Calculated properties

Task: estimate the PBEsol on HSE06 geometries result for the lanthanum–vacancy complex (La<sub>Hf</sub>–V<sub>O</sub>) in ordered Hf<sub>0.5</sub>Zr<sub>0.5</sub>O<sub>2</sub> in Pc, #7 (polar orthorhombic phase, Hf and Zr in alternate (001) planes, charge -2, spin 1/2, on the O site with 2 Hf and 1 Zr at a mean 2.11 Å, about C1 symmetry, nucleus: O with 2 Hf at 2.06 to 2.16 Å and 1 Zr at 2.12 Å, 4.78 Å from the atom with the most spin).
Answer: isotropic ¹⁷O hyperfine constant A<sub>iso</sub> -8.20 MHz, anisotropic ¹⁷O hyperfine coupling constant b (A∥ = a + 2b) -2.13 MHz, ¹⁷O nuclear quadrupole coupling e²Qq/h 1.00 MHz and Voronoi atomic spin population ρ 0.026 electrons

Q: What does PBEsol on HSE06 geometries give for substitutional sodium on the aluminum site (Na<sub>Al</sub>) in corundum (aluminium oxide) (charge 0, spin 1, about C1 symmetry, nucleus: O with 4 Al at 1.87 to 2.03 Å, 2.18 Å from the atom with the most spin)?
A: The isotropic ¹⁷O hyperfine constant A<sub>iso</sub> is -16.2 MHz, the anisotropic ¹⁷O hyperfine coupling constant b (A∥ = a + 2b) is -20.2 MHz, the ¹⁷O nuclear quadrupole coupling e²Qq/h is -4.03 MHz and the Voronoi atomic spin population ρ is 0.251 electrons.